B3LYP-D4/C-PCM with no outer waters predicts that the aqueous [Ge(C7H4O3)(OH)4]²⁻ ion (octahedral, singlet, ligand bound by 1 carboxyl O and 1 phenolic O; ligand, in any protonation state: salicylate) has a computed Ge–O(phenol) bond length of 1.958 Å, a Ge–O(carboxyl) distance of 1.977 Å, a smallest Ge–O bond length to a hydroxido ligand of 1.880 Å and a longest Ge–OH bond length of 1.899 Å.